According to HSE06 on r2SCAN geometries, a Ga atom (bonded to 4 O at 1.83 to 1.92 Å) in amorphous InGaZnO4 (cooled at 3 K/ps) (defect-free, quenched sample 1) (remark: such values missed their lab check; a learned potential made the glass) has a ⁷¹Ga QCC (C_Q) of 16.5 MHz.